Computed values

Formula & Space group & Theory & Remark & Result \\
\hline
Ba$_2$MnO$_3$(010) & No. 15 & PET-MAD, on structures that it relaxed and DFT didn't & on (010), with the saddle 0.83 eV below the gas & barrier to splitting gaseous H2O by a learned potential, which relaxed the structures 0.00 eV \\
Mo$_3$Si$_4$(110) & No. 139 & PET-MAD, on structures that it relaxed and DFT didn't & on (110), with the saddle 0.15 eV below the gas & barrier to splitting gaseous H2O by a learned potential, which relaxed the structures 0.00 eV \\
AuCu$_6$O$_8$(011) & No. 71 & PET-MAD, on structures that it relaxed and DFT didn't & on the first side of (011), with the saddle 0.76 eV below the gas & barrier to splitting gaseous H2O by a learned potential, which relaxed the structures 0.00 eV \\
AlNiO$_2$(10$\bar{1}$) & No. 12 & PET-MAD, on structures that it relaxed and DFT didn't & on (10−1), O next to Ni, H to O & barrier to splitting gaseous H2O by a learned potential, which relaxed the structures 0.21 eV; barrier to splitting adsorbed H2O by a learned potential, which relaxed the structures 0.89 eV; transition-state energy for splitting H2O by a learned potential, which relaxed the structures 0.21 eV; energy of H2O's fragments side by side by a learned potential, which relaxed the structures 0.20 eV \\